formula, symmetry, method, energy relative to the composition-weighted average of Hg2SnGeAs4 and Hg2SnGeP4 in their I-4 forms [meV atom⁻¹]
ordered HgSn0.5Ge0.5As0.5P1.5, "P1, No. 1", DFT (PBEsol), 2.569